HfRaS$_{3}$ in Pm, monoclinic, neutral native hafnium interstitial, calculated in a cell of 30 atoms by r²SCAN (remark: doubtful: the moment doesn't fit the electron count, so bands are partly filled on this k-mesh) → net spin moment of the cell 1.109 μB, largest spin moment on one atom 0.581 μB
stillwellite-type barium borophosphate, nitrogen at the oxygen position (next to 1 B and 1 P), substituted fraction x = 1/15 by BLYP → net spin moment of the cell 1 μB, largest spin moment on one atom 0.692 μB
IrSF, Ni substituting for Ir in a sheet, 1 in 12 by r²SCAN → net spin moment of the cell 1 μB, largest spin moment on one atom 1.193 μB
Mg$_{5}$CaSe$_{6}$ in C2/m, monoclinic, neutral vacant magnesium site (site 3 of 3), calculated in a cell of 36 atoms by r²SCAN (remark: doubtful: the moment doesn't fit the electron count, so bands are partly filled on this k-mesh) → net spin moment of the cell 0.769 μB, largest spin moment on one atom 0.098 μB
GaIn$_{3}$Sc$_{2}$N$_{6}$ in C2/m, monoclinic, neutral vacant indium site (site 2 of 2), calculated in a cell of 36 atoms by vdW-DF2 (remark: doubtful: the moment doesn't fit the electron count, so bands are partly filled on this k-mesh) → net spin moment of the cell 1.749 μB, largest spin moment on one atom 0.188 μB
V$_{3}$Ba$_{2}$O$_{9}$ in P2$_{1}$, monoclinic, potassium at the barium position (10-fold site), substituted fraction x = 1/4 by r2SCAN+rVV10 → net spin moment of the cell 1 μB, largest spin moment on one atom 0.619 μB
calcium metasilicate-walstromite, indium at the calcium position (site 3 of 3), substituted fraction x = 1/6 by LDA → net spin moment of the cell 0.944 μB, largest spin moment on one atom 0.383 μB
MgMoN2 in P63/mmc, Au substituting for Mo, 1 in 8 by r²SCAN (remark: doubtful) → net spin moment of the cell 0.250 μB, largest spin moment on one atom 0.057 μB
PdGeSe$_{3}$ in C2/m, monoclinic, antimony at the selenium position (site 1 of 3), substituted fraction x = 1/18 by rVV10 → net spin moment of the cell 1 μB, largest spin moment on one atom 0.265 μB
strontium orthostannate in Cmce, orthorhombic, rubidium at the strontium position, substituted fraction x = 1/8 by r²SCAN → net spin moment of the cell 1 μB, largest spin moment on one atom 0.567 μB
ilmenite-type ZnSnO3 in R-3, Cu substituting for Sn, 1 in 8 by BEEF-vdW → net spin moment of the cell 0.999 μB, largest spin moment on one atom 0.432 μB
MnCs$_{3}$Cl$_{5}$ in I4/mcm, tetragonal, neutral vacant chlorine site (next to 6 Cs), calculated in a cell of 36 atoms by r²SCAN → net spin moment of the cell 19 μB, largest spin moment on one atom 4.321 μB
CuRhF6 in P-31c, neutral Cu vacancy, 48-atom cell by HISS → net spin moment of the cell 13 μB
Cr$_{2}$NbSe$_{6}$, neutral vacant selenium site (next to 2 Cr and 1 Nb) in a sheet, calculated in a cell of 27 atoms by mBEEF (remark: doubtful) → net spin moment of the cell 16.63 μB
titanium trisulfide in P2$_{1}$/m, monoclinic, gallium at the titanium position, substituted fraction x = 1/8 by r2SCAN+D3(BJ) → net spin moment of the cell 1 μB, largest spin moment on one atom 0.127 μB
GaIn$_{4}$N$_{5}$ in I$\bar{4}$, tetragonal, carbon at the nitrogen position (next to 4 In), substituted fraction x = 1/15 by LDA (remark: doubtful) → net spin moment of the cell 0.000 μB, largest spin moment on one atom 0.000 μB
ZnCN2 in C2, Se substituting for N, 1 in 16 by r²SCAN → net spin moment of the cell 1 μB, largest spin moment on one atom 0.167 μB
Al$_{3}$AsSb$_{2}$ in P6$_{3}$mc, hexagonal, neutral native antimony interstitial, calculated in a cell of 48 atoms by r²SCAN (remark: doubtful: the moment doesn't fit the electron count, so bands are partly filled on this k-mesh) → net spin moment of the cell 0.778 μB, largest spin moment on one atom 0.067 μB
InSc$_{6}$YN$_{8}$ in P4/mmm, tetragonal, neutral vacant scandium site (site 2 of 3), calculated in a cell of 32 atoms by AK13 (remark: doubtful: the moment doesn't fit the electron count, so bands are partly filled on this k-mesh) → net spin moment of the cell 2.475 μB, largest spin moment on one atom 0.296 μB
tungsten(VI) oxytetrachloride in I4, tetragonal, vanadium at the tungsten position, substituted fraction x = 1/5 by SCAN → net spin moment of the cell 0.993 μB, largest spin moment on one atom 0.197 μB
BiSrLi in Pnma, orthorhombic, neutral vacant bismuth site, calculated in a cell of 24 atoms by TPSS → net spin moment of the cell 0.921 μB, largest spin moment on one atom 0.027 μB
TiCaF$_{5}$ in C2/c, monoclinic, lead at the titanium position, 16.7% Pb doping by LDA+U → net spin moment of the cell 4 μB, largest spin moment on one atom 0.919 μB
MnMg$_{3}$N$_{3}$ in P3, trigonal, neutral vacant manganese site, calculated in a cell of 42 atoms by MGGAC (remark: doubtful: the moment doesn't fit the electron count, so bands are partly filled on this k-mesh) → net spin moment of the cell 0.815 μB, largest spin moment on one atom 1.984 μB
monoclinic Cu$_{2}$SiS$_{3}$, vanadium at the silicon position, 25% V doping by r2SCAN50 → net spin moment of the cell 1 μB, largest spin moment on one atom 1.809 μB